Computed values

1. the gas-phase reaction Nb(NtBu)(NMe2)3 → Nb(NtBu)(NMe2)2 + NMe2: ωB97M-V//PBE0-D3(BJ) (remark: not checked against measurements) bond-breaking enthalpy at 298 K 347.4 kJ mol⁻¹, ΔG (298 K, 1 bar) 284 kJ mol⁻¹, ΔG (500 K, 1 bar) 241 kJ mol⁻¹, ΔG (700 K, 1 bar) 198 kJ mol⁻¹
2. rearranged form of bare C54-TiSi2(001), after adsorbing 23.0 H per nm², removal of one surface atom as Ti(g), 1.57 nm² cell: RPBE//r2SCAN+rVV10 (remark: not checked against measurements; a rebuilt layer, which a real surface needn't reach; an upper bound) E_rem, lowest value among the sites found, any ligands sourced from the surface 6.49 eV
3. monoclinic HfO2 (P21/c) alloyed with Si at 6.25% of the metal sites, on a (111) polar-phase template at -2% epitaxial strain, in its own energetically favored orientation, one Hf30Si2O64 quasirandom configuration: GGA-PBEsol (remark: not checked against measurements; the monoclinic phase is strongly distorted) smallest of the three pseudocubic lattice parameters 4.993 Å, intermediate axis length of the pseudocubic unit cell 5.125 Å, longest edge of the pseudocubic cell 5.343 Å
4. amorphous Ta2O5 with 4.7 OH per nm², reaction O-H* + Ru(EtCp)2 → O-Ru(EtCp)* + EtCpH (Ru(EtCp)2 = bis(ethylcyclopentadienyl)ruthenium) at a full inhibitor layer of (dimethylamino)trimethylsilane (bound by SiMe3(NMe2) + H* → SiC3H9* + C2H7N; 3.9 per nm²), less one molecule per cell,, 1.27 nm² cell, gas at 10 Pa: transition-state theory on ωB97M-V//r2SCAN+rVV10 (remark: not checked against measurements; crowded by its periodic images; one patch of a glass that a learned potential made; the slab has a lower form; with estimated vibrations) log10 of the site-normalized net reaction rate in s⁻¹ at 150 °C, with competing channels neglected -25.7, log10 of the site-normalized net reaction rate in s⁻¹ at 250 °C, with competing channels neglected -21.2, log10 of the site-normalized net reaction rate in s⁻¹ at 350 °C, with competing channels neglected -18.2